1. HCl-induced Si–Si bond scission in the silicon model cluster Si(SiH₃)₂(OH)–SiH₃ in the aqueous phase, microsolvated by 3 additional H2O, c(preassociated etchant) = 1 mol/L, direct path without an adduct: ωB97M-V/SMD//B3LYP-D4 (remark: this method missed its lab check) electronic energy of the reactant complex relative to the isolated reactants -40.3 kJ/mol, electronic energy of the transition state relative to the separated reactants (Si-Cl forms, Si-Si breaks and 2 H transfers) 69.8 kJ/mol, electronic energy of the post-reactive complex measured from the reactants at infinite separation -98.6 kJ/mol
2. Si(OSiH₃)(NH₂)₂-NHSiH₃ + OH⁻ reaction in water (Si–N cleavage, silicon oxynitride cluster model), 3 additional explicit water molecules, 1 M etchant, associative mechanism: ωB97M-V/SMD//B3LYP-D4 (remark: this method missed its lab check) electronic energy of the reactant complex relative to the isolated reactants -41.9 kJ/mol, ΔE_elec of TS1 (Si-O formation) vs. separated reactants -12.6 kJ/mol, ΔE_elec of the first intermediate (adduct) vs. separated reactants -72.8 kJ/mol, electronic energy of TS2 (H transfer) relative to the separated reactants -30.6 kJ/mol, electronic energy ΔE of intermediate 2 (adduct) referenced to the free reactants -36.0 kJ/mol, E_elec(TS3, Si–N cleavage) − ΣE_elec(isolated reactants) -26.8 kJ/mol
3. rupture of the Mo–O linkage of MoO₂(OH)-OMoO₂OH (a molecular model of MoO₃) in water on attack by HO₂⁻ (whose O–O linkage stays intact), plus 3 explicit H2O, etchant conc. 1 M, route beginning with attachment of the incoming group to the metal: ωB97M-V/SMD//B3LYP-D4 (remark: this method missed its lab check; includes the metal's uptake of water; the metal may hold too few waters; forms with a further bridge, which can be much lower, were left out) electronic energy of the reactant complex relative to the isolated reactants -163.3 kJ/mol, first-intermediate electronic energy (after the metal binds a new group other than water, before bond cleavage) referenced to the reactants at infinite separation -159.8 kJ/mol, electronic energy of TS2 (H transfer) relative to the separated reactants -139.0 kJ/mol, ΔE_elec (separated reactants → Int2, bond intact, new metal-bound group other than H2O) -182.2 kJ/mol, electronic energy of the post-reactive complex measured from the reactants at infinite separation -151.2 kJ/mol
4. aqueous etch step in which OH⁻ breaks the Si-N bond of Si(OH)₂-NH in silicon nitride modeled as the ring cluster Si(OH)₂NH(SiH₂NH), 3 additional explicit water molecules, 1 M etchant, associative mechanism: ωB97M-V/SMD//B3LYP-D4 (remark: this method missed its lab check) electronic energy of the reactant complex relative to the isolated reactants -78.8 kJ/mol, ΔE_elec of TS1 (Si-O formation) vs. separated reactants -33.4 kJ/mol, electronic energy change on forming the intermediate adduct from the isolated reactants -85.4 kJ/mol, ΔEel(TS2, Si–N cleavage + 2 H transfers) vs. separated reactants -74.5 kJ/mol, electronic energy of the post-reactive complex measured from the reactants at infinite separation -182.7 kJ/mol